DFT results

Within HSE06-D3(BJ)//r²SCAN+rVV10, the etch step (*Ge)SiH2Cl + H(g) → *Ge• + SiH3Cl(g) (H• breaking the last Si-Ge back bond, from the Si side) on Ge(111), with one H on each top Ge atom (1.25 nm² cell) (remark: not checked against measurements) is found to have a reactant adsorption energy before reaction (negative means binding) of -0.02 eV, a ΔE (separated reactants → separated products) of -0.89 eV, an energy change from the separated reactants to the products as adsorbed, desorption not included of -1.28 eV and an energy to desorb the gaseous product of 0.39 eV.
The etch step (*O)2SiF2 + CF4(g) → (*O)SiF3 + *OCF3 (CF4 breaking the Si-O back bond; once the site has reacted with 1 HF) on a-SiO2 with 4.1 F atoms/nm² (Si site, starting coordination 2 F (1.56, 1.57 Å) + 2 O (1.60, 1.60 Å), rupture of the 1.60 Å bond, lateral cell area 1.45 nm²) was studied in HSE06-D3(BJ)//r²SCAN+rVV10 (remark: not checked against measurements; one patch of a glass that a learned potential made; one site of one small amorphous model; the surface is metastable, as it has a lower form), where its E_ads of the reactant (negative if bound) equals -0.18 eV, its ΔE (separated reactants → product) equals -0.15 eV and its relative energy of the product at the best site found (separated reactants as zero) equals -0.25 eV.
Within HSE06-D3(BJ)//r²SCAN+rVV10 with a ωB97M-V cluster correction, the reaction N-H* + Zr(MeCp)2Me(OMe) → N-Zr(MeCp)2(OMe)* + CH4 (first ligand exchange) on NH2/NH-terminated β-Si3N4(0001) (6.0 and 6.0 nm⁻², respectively) (slab area 1.50 nm² per cell) (remark: not checked against measurements) is found to have an E_ads before reaction (negative = bound) of -0.82 eV, a reaction energy with reactants and products at infinite separation of -1.17 eV, a net energy change for adsorption plus surface reaction, starting from separated reactants and excluding product desorption of -1.36 eV and an energy of desorption of the volatile reaction product of 0.19 eV.